## (111)-oriented silicon in which every top surface atom carries one H atom, etch step H2O2(g) → H2O (near the surface, with no covalent bond to it) + O (on a further Si and a further H), with the surface's Si-H parted (the first reaction of H2O2 near the Si-Si back bond of (*Si)Si(OH)3; once the site has reacted with 2 H2O), 1.15 nm² cell
r²SCAN+rVV10 results
remark: this method missed its lab check on barriers; another bond may react more easily
intrinsic activation barrier (referenced to the adsorbed reactants): 0.68 eV
transition-state energy minus the sum of the isolated reactant energies: 0.05 eV
reverse activation energy: 4.94 eV

## Ni3Si in Pm-3m
RPBE results
remark: not checked against measurements
Drude plasma frequency squared, (ħω_p,D)²: 3.05 eV²

## tetragonal BaTiO₃(001) film (space group P4mm) between two short-circuited SrO-terminated SrRuO₃(001) electrodes, 17 cation planes thick, ending in TiO2, cubic perovskite SrRuO3 strained to fit the film, abrupt single-domain model, with Hf in place of all the outermost cations at its top interface, polarized away from the top interface
r²SCAN+rVV10 results
remark: not checked against measurements
out-of-plane polarization at the film center normalized to the bulk value: 72 %

## *CH₃C → *CH₂C + *H on TaSi₂(101̄2) (Si-terminated)
harmonic transition-state theory on r²SCAN+rVV10//rev-vdW-DF2 results
remark: the same calculation in rev-vdW-DF2 missed its lab check on barriers
log10(k_f/s⁻¹) at 200 °C: 5.1
log10(k_f/s⁻¹) at 300 °C: 6.4
log10(k_f/s⁻¹) at 400 °C: 7.4
log10 of the reverse rate constant in s⁻¹ at 300 °C, per site at unit coverages: 6.5